| Compound | Space group | Method | Remark | Formation energy [eV/atom] |
|---|---|---|---|---|
| orthorhombic VPd2Zn | Fmmm | r²SCAN | - | -0.38 |
| cubic ScCu5 | F-43m | r²SCAN | - | -0.17 |
| trigonal Sr3SeTe2 | P-3m1 | MS0 | - | -1.99 |
| monoclinic LiAgIn2Se2S2 | C2 | LAK | doubtful: it includes the strain energy of another functional's geometry | -0.91 |
| KCuS | Cmcm | HSE06 | - | -0.87 |
| CaAu2Al | R-3m | rev-vdW-DF2 | doubtful: it includes the strain energy of another functional's geometry | -0.64 |
| monoclinic SrO4 | C2/c | SevenNet-0 (machine-learned potential) | doubtful: it relaxed to a cell whose proportions differ from the given one's by over 8% | -1.11 |
| cubic Ba2AlTaO6 | Fm-3m | SevenNet-0 (machine-learned potential) | - | -3.03 |